r2SCAN+rVV10 predicts that Ge50Si11Se39 glass (remark: a learned potential made the glass; this method failed its lab check; its conductivities tend to be low) has a Allen-Feldman thermal conductivity (600 K) of 0.228 W/(m K).
r2SCAN+rVV10 predicts that Sb32S68 glass (remark: a learned potential made the glass; this method failed its lab check; its conductivities tend to be low) has a Allen-Feldman thermal conductivity (600 K) of 0.204 W/(m K).
r2SCAN+rVV10 gives amorphous Al56Zr17La16Ti11 oxide (remark: a learned potential made the glass; this method failed its lab check; its conductivities tend to be low) a Allen-Feldman thermal conductivity (600 K) of 1.23 W/(m K).
r2SCAN+rVV10 predicts that amorphous Zr36La26Si26Ti12 oxide (remark: a learned potential made the glass; this method failed its lab check; its conductivities tend to be low) has a Allen-Feldman thermal conductivity (600 K) of 0.903 W/(m K).